Simulation summary

Formula; Space group; System; Functional; Remark; Surface energy γ [J m-2]
AlAuLi2As2(11-20) surface; R3m; thickness t = 8.5 Å; revPBE+D3(BJ); doubtful: it includes the strain energy of another functional's geometry; 0.80
CdAg2(110) surface; Immm; thickness t = 9.8 Å; DFT-r2SCAN; doubtful: it includes the strain energy of another functional's geometry; 0.82